First-principles data

amorphous In-Ga-Zn oxide (In:Ga:Zn = 2:3:1), In atom (bonded to 6 O; 3.40 Å from the defect) at an O vacancy (charge +2; the missing O was bonded to 1 In and 2 Ga; nearest metals In at 2.2 Å, Ga at 2.2 Å, Ga at 2.3 Å, In at 3.4 Å and Zn at 3.4 Å)
functional: LAK on r2SCAN geometries
remark: such values missed their lab check, which had only other elements; a learned potential made the glass
¹¹⁵In nuclear quadrupole coupling constant (C_Q): -244 MHz

reaction Ni(cyclo[CCHCHCHCH])(Cp)* → Ni(Cp)* + cyclo[CCHCHCHCH]* on Ni(111)
functional: harmonic transition-state theory on RPBE//rev-vdW-DF2
remark: no saddle, and the path may rise further
log10(k1/s⁻¹), forward step, T = 200 °C: 0.1
log10(k1/s⁻¹), forward step, T = 300 °C: 2.3
log10(k1/s⁻¹), forward step, T = 400 °C: 3.8
log10 kb (s⁻¹ per site, unit coverages) at 300 °C: 5.2

gaseous FeCpH(CO)2, name: dicarbonyl(cyclopentadienyl)hydridoiron
functional: B2GP-PLYP-D3(BJ)//ωB97X-D3(BJ)
remark: not checked against measurements; spin-contaminated
vertical photodetachment energy of the anion: 0.48 eV

amorphous Si3N4 with 4.3 NH2 and 4.3 NH per nm², reaction Mo(CO)6 → Mo(CO)5* + CO at a full inhibitor layer of HCOOH (bound by HCOOH + NH2* → CHO2* + NH3; 4.3 per nm²), less one molecule per cell,, 1.16 nm² cell
functional: r2SCAN+rVV10
remark: not checked against measurements; its edge-sharing tetrahedra may be unusually reactive; one patch of a glass that a learned potential made; the slab has a lower form
energy of the transition state with respect to the separated reactants: 0.72 eV
ETS − EIS, with the adsorbed state as initial state (IS): 1.39 eV
change in transition-state energy due to the inhibitor (inhibited − uninhibited, most favorable site on each): 0.18 eV
energy of the adsorbed products relative to the separated reactants: 0.04 eV
overall reaction energy, separated reactants to separated products: 0.30 eV

CH3CHCH2* → CH3CHCH* + H* on Ir(111)
functional: optB88-vdW//rev-vdW-DF2
remark: not checked against measurements
reaction energy E_rxn, non-interacting separate adsorbates: -0.15 eV

an adlayer of CN on Ni-terminated δ-Ni2Si(100) (axes b < a < c), 1.05 nm² cell
functional: r2SCAN+rVV10//rev-vdW-DF2
remark: not checked against measurements
Ē_f per adsorbate (θ = 1.0 nm⁻², zero of energy: CH4(g), NH3(g), H2(g)): 2.12 eV
Ē_f per adsorbate (θ = 1.9 nm⁻², zero of energy: CH4(g), NH3(g), H2(g)): 2.15 eV
Ē_f per adsorbate (θ = 2.9 nm⁻², zero of energy: CH4(g), NH3(g), H2(g)): 2.39 eV
Ē_f per adsorbate (θ = 3.8 nm⁻², zero of energy: CH4(g), NH3(g), H2(g)): 2.55 eV
Ē_f per adsorbate (θ = 4.8 nm⁻², zero of energy: CH4(g), NH3(g), H2(g)): 2.65 eV
Ē_f per adsorbate (θ = 5.7 nm⁻², zero of energy: CH4(g), NH3(g), H2(g)): 2.72 eV

CH2CHCHC(a) → CHCHCHC(a) + H(a) on CoSi(100)-Co/Si
functional: optB88-vdW//rev-vdW-DF2
remark: the same calculation in rev-vdW-DF2 missed its lab check
Ea from the adsorbed reactant: 0.40 eV

the gas-phase reaction Ni(C2Me2)(CO)3 → Ni(C2Me2)(CO)2 + CO, C2Me2: 2-butyne
functional: a collision-limit estimate on CCSD(T)//PBE0-D3(BJ)
remark: not checked against measurements
log10 of an upper bound on the high-pressure rate constant in s⁻¹ at 200 °C: 10.9
log10 of an upper bound on the high-pressure rate constant in s⁻¹ at 300 °C: 11.9
log10 of an upper bound on the high-pressure rate constant in s⁻¹ at 400 °C: 12.5

brookite TiO2 with 4 Al for Ti and 2 O vacancies in 8 formula units, lowest arrangement found, stress-free, space group Pc
functional: r2SCAN+rVV10
remark: not checked against measurements; the brookite cell is partly reconstructed; the brookite cell's phonons weren't tested
smallest unit-cell parameter: 5.049 Å
second-longest lattice constant: 5.314 Å
longest lattice parameter: 9.498 Å
unit-cell volume per formula unit (V/Z): 31.38 Å³
maximum atomic displacement from ideal positions: 0.97 Å

Sr + Ta system (two neutral atoms in free space), for the lowest-energy unrestricted determinant found
functional: scalar-relativistic r2SCAN
⟨S^2⟩ at 0.8 Å separation: 0.75
⟨S^2⟩ at 0.9 Å separation: 3.76
⟨S^2⟩ at 1 Å separation: 3.76
⟨S^2⟩ at 1.1 Å separation: 0.76
⟨S^2⟩ at 1.2 Å separation: 3.76
⟨S^2⟩ at 1.3 Å separation: 3.76

gas-phase dissociative electron attachment e⁻ + InMe2(StBu) → InMe2 + StBu⁻
functional: r2SCAN-D4//ωB97X-D3(BJ)
remark: not checked against measurements
thermochemical reaction threshold ΔE(0 K): 1.11 eV

amorphous indium gallium oxide with an atomic In:Ga ratio of 2:1, O atom (bonded to 2 In and 2 Ga at 1.91 to 2.26 Å), melt-quench model no. 1, without defects
functional: r2SCAN
remark: such values missed their lab check; a learned potential made the glass
¹⁷O C_Q: 2.35 MHz
quadrupolar asymmetry parameter ηQ: 0.21

amorphous HfO2 with 6.7 OH per 100 Å² of surface, HfCl4 adsorbed, in-plane cell area 1.19 nm², pressure of the gas 10 Pa
functional: transition-state theory on optB88-vdW//r2SCAN+rVV10
remark: not checked against measurements; one patch of a glass that a learned potential made
log10 θeq of the intact molecule at 250 °C, neglecting reactions: 0.0

Co in P63/mmc, (0001) cleavage with N occupying interstitial sites on the fracture plane, Γ_N = 4.78 nm⁻² (1 per 4 primitive 2D cells), cell charge q = 0, cut between atomic planes spaced by 1.98 Å, post-cleavage state with N on the geometry-optimized surface
functional: PBEsol
Bader charge on N: -0.82 e
nearest N–Co separation: 1.747 Å
height of nitrogen relative to the outermost substrate atom: 0.96 Å
N magnetic moment: 0.07 μB

native oxide of tungsten, modeled as amorphous WO3 with 4.1 OH per nm², reaction Hf(NO3)4 → Hf(NO3)3* + NO3*, cell footprint 1.46 nm²
functional: rev-vdW-DF2//r2SCAN+rVV10
remark: r2SCAN+rVV10 missed its lab check on barriers; one patch of a glass that a learned potential made; the saddle covers only part of the step
ETS − EIS, with the adsorbed state as initial state (IS): 0.69 eV
energy of the transition state with respect to the separated reactants: -0.51 eV

4H-SiC, As_Si-N_C, 4H polytype, charge +1, spin 1/2, on the hexagonal site of C and the quasi-cubic site of Si, about Cs symmetry, nucleus: C with 4 Si at 1.86 to 1.90 Å, 4.67 Å from the atom with the most spin, mean of 2 alike
functional: r2SCAN on HSE06 geometries
local spin population from Voronoi analysis: 0.013 electrons

MgO, F_O-H_i, charge 0, atom: O with 6 Mg at 2.03 to 2.16 Å, 2.3 Å from the defect
functional: HSE06 ΔSCF on r2SCAN geometries
remark: such values missed their lab check
ΔBE(O 1s) vs. defect-free bulk: -0.32 eV

PbO → Pb + O (gas phase)
functional: PBE0-D3(BJ)//ωB97X-D3(BJ)
remark: not checked against measurements; an atom's spin-orbit lowering may be too small
bond dissociation energy at 0 K: 3.83 eV

AlAs
functional: HSE06 (partly with r2SCAN force constants) + Boltzmann transport (3- and 4-phonon scattering)
remark: only informally compared with measurements
lattice thermal conductivity κ_pure at 300 K (no phonon-isotope scattering): 100 W/m·K

gaseous Nb(SiH3)F4, name: tetrafluoro(silyl)niobium
functional: ωB97M-V without VV10//ωB97X-D3(BJ)
magnitude of the dipole moment: 0.57 D

the gas-phase dissociative electron attachment e⁻ + RhBr → Rh + Br⁻
functional: B2GP-PLYP-D3(BJ)//ωB97X-D3(BJ)
remark: not checked against measurements; a ground state's spin is unsure; an atom's spin-orbit lowering may be too small
thermochemical reaction threshold ΔE(0 K): -0.17 eV

gas-phase reaction NbF5(PMe3) → NbF5 + PMe3
functional: a collision-limit estimate on ωB97M-V//PBE0-D3(BJ)
remark: not checked against measurements
log10 of an upper bound on the high-pressure rate constant in s⁻¹ at 200 °C: 5.4
log10 of an upper bound on the high-pressure rate constant in s⁻¹ at 300 °C: 7.5
log10 of an upper bound on the high-pressure rate constant in s⁻¹ at 400 °C: 8.9

wurtzite-type Al0.75Sc0.25N containing 2.08 at.% substitutional arsenic on an anion basis, fully relaxed, single Al36Sc12N47As SQS
functional: r2SCAN
remark: not checked against measurements
a-axis lattice parameter: 3.245 Å
c-axis lattice constant: 5.022 Å

the aqueous equilibrium [Sc(HO2)(H2O)5]²⁺ + HO2⁻ ⇌ [Sc(HO2)2(H2O)4]⁺ + H2O, ligand, in any protonation state: peroxide
functional: ωB97M-V/SMD//B3LYP-D4 with no outer waters
remark: this method missed its lab check; the method's mean absolute error on like measurements is 8.1 log units
base-10 logarithm of the binding constant K at 25 °C: 14.9
ΔrG° at 25 °C: -85.0 kJ mol⁻¹